Simulation summary

Q: What does PW91 give for 2H-SiC (space group #186) (initial structure: wurtzite) (remark: doubtful: it includes the strain energy of another functional's geometry)?
A: The relative energy vs. the R3m polymorph is -638.0 meV atom⁻¹.